Calculated properties

## inverse Heusler Fe₂GeRh
r2SCAN results
current spin polarization: 79 %
ħω_p (minimum over directions): 5.40 eV
maximum plasma frequency over all directions: 5.40 eV
ρ × λ: 10.6 10⁻¹⁶ Ω m²
ρ_0λ along the optimal transport axis: 10.6 10⁻¹⁶ Ω m²
ρλ figure of merit along the least favorable axis: 10.6 10⁻¹⁶ Ω m²